Simulation summary

formula & space group & theory & lattice constant a [Å] & lattice constant c [Å] & density [g/cm³] & mean distance to the nearest neighbour [Å] & shortest distance from La to its first shell of neighbours [Å] & longest distance from La to its first shell of neighbours [Å] \\
\hline
AgIr8La3 & R3m, no. 160 & PBEsol & 5.358 & 26.38 & 15.66 & 2.772 & 3.066 & 3.720 \\